Simulation summary

formula	space group	theory	calculated band gap Eg [eV]
LaYRe₂CSi₂	Cm	HSE06	0.00